formula & symmetry & system & functional & remark & resistivity times mean free path, ρλ (along c) [10⁻¹⁶ Ω m²] \\
\hline
tetragonal nickel digermanide & I4/mcm, no. 140 & - & DFT-r2SCAN & - & 11.49 \\
tetragonal In2Mg & I4/mcm, no. 140 & - & DFT-PBEsol & - & 8.619 \\
rhombohedral Cu5Sn & R32, no. 155 & in the Cu5Ge lattice & DFT-r2SCAN & - & 11.37 \\
tetragonal Cd3Zr & P4/mmm, no. 123 & - & DFT-r2SCAN & doubtful & 18.19 \\